DFT results

When Cd3O2S [Cc] is calculated with HSE, the computed E_g (direct) is 1.14 eV and the computed E_g^SOC is 1.14 eV.
We ran HSE on Co2Ta2O7 [C2/m] and found that its computed E_g (direct) is 4.26 eV and its computed E_g^SOC is 4.24 eV.